Calculated properties

formula	case	functional	remark	activation energy (E$_{a}$) relative to the adsorbed reactant state [eV]
reaction Ru(chd)(CO)2* → Ru(chd)(CO)* + CO* on Ru(0001)	chd: 1,3-cyclohexadiene	optB88-vdW//rev-vdW-DF2	the same calculation in rev-vdW-DF2 missed its lab check	0.23
surface reaction NH$_{3}$_ads → NH$_{2}$_ads + H_ads on Mo(110) with 4.5 × 10¹⁴ cm⁻² of preadsorbed N(CH$_{3}$)$_{2}$	1.12 nm² cell	RPBE//rev-vdW-DF2	the layer rearranges into a higher form than its reference, and a lower one may exist; the barrier may be too high, as the path starts above the reactants' lowest state; the reactant is unbound in this method, so this means little	0.89